Computed values

Hf2ZrNiPd3As4 [Cm]; DFT-HSE06; mean distance from Ni to its 7 nearest neighbours: 2.495 Å; mean distance from Pd to its 7 nearest neighbours: 2.617 Å